Calculated properties

## PtGe2O6 [P4_2/mnm], spin polarisation off
r²SCAN results
enthalpy of formation: -1.42 eV per atom

## Tl4Os3TaO12 [C2]
HSE06 results
calculated min. direct gap: 0.67 eV

## BaPdSc2O6 [P6_3/mcm]
r2SCAN+rVV10 results
V/N: 15.8 Å^3/atom

## GeTc2O6 [Pbcn], (210) surface plane
r²SCAN results
surface energy per unit area: 1.50 J/m^2

## Ag2TaSbO6 [C2/m], (11-2) surface
r²SCAN results
surface energy per unit area: 0.86 J/m^2

## HfSe(P2Se6) [P1]
r2SCAN+rVV10 results
mass density: 4.78 g/cm3
decomposition energy (negative if stable): -6 meV/atom
cohesive energy per atom: 3.79 eV per atom

## Be2GaAl5Si2N10 [P2_1], (10-2) surface plane
r²SCAN results
surface energy per unit area: 2.04 J/m^2

## GdIn3O6 [C2]
r²SCAN results
remark: the magnetic order is undecided
maximum local moment m_max: 6.83 μ_B
μ0M: 0.15 T
E(lowest non-FM order) − E(FM): -3 meV per magnetic atom